Simulation summary

(0001) surface of graphite, one impact of a neutral 5 eV Ar atom, incident at 45° from the normal, on a line that passes 1.26 Å from C at the top and 0.43 Å from C at the top, slab at 0 K by r2SCAN molecular dynamics (remark: not checked against measurements; one trajectory, not a mean) => θf (scattered Ar, from normal) 59 deg, scattering angle θ of reflected argon (from the direction of incidence) 76 deg